{"formula": "Ra2AmNbO6", "sg": "No. 225", "xc": "r2SCAN", "electrons per atom (filled shells, Am 6d)": 1.3, "band centre from the valence band top (filled shells, Am 6d) [eV]": -4.79, "electrons per atom (filled shells, Am 5f)": 6.3, "band centre from the valence band top (filled shells, Am 5f) [eV]": -0.98, "electrons per atom (filled shells, Nb 4d)": 2.6, "band centre from the valence band top (filled shells, Nb 4d) [eV]": -5.55}
{"formula": "Na2AgYCl6", "sg": "R3", "xc": "r²SCAN+rVV10", "volume [Å³/atom]": 25}